First-principles data

formula; space group; case; method; result
Nb3Pd(112) slab; Cmmm; -; DFT-PBEsol; workfunction 4.57 eV
SrAgTeF; P4/nmm; -; DFT-HSE06; theoretical lowest direct bandgap 2.29 eV
VCo4Zn3; P4/mmm; -; DFT-r2SCAN; formation energy -0.04 eV/atom
Mg3ZnGa3; C2/m; -; DFT-PBEsol; formation energy -0.14 eV/atom
ScHf6N8; Fm-3m; -; the bands' velocities (r2SCAN, with PBEsol's spin-orbit correction); Drude plasma frequency from r2SCAN, SOC-corrected where applicable 5.48 eV
Ca3FeSi2O8; Pmc21; -; r2SCAN+U; formation energy -3.07 eV/atom
Pr5As4S; I4/m; (310) surface; DFT-r2SCAN; workfunction 3.28 eV
BaGeTeO6; P312; -; r2SCAN+U; formation energy -2.06 eV/atom
Ce2AlVO6; P2_1/c; -; r2SCAN+U; "mass density 6.61 g/cm3; energy above the lowest-energy combination of other phases 12 meV atom⁻¹"
Sc2Ni2Cu; Immm; -; r2SCAN+rVV10; bulk elastic modulus 125 GPa
Sc3TiN4; Cmmm; -; DFT-PBEsol; formation energy -2.05 eV/atom
Al8SbP7; F-43m; -; DFT-r2SCAN; cell volume per atom 21.6 Å³ per atom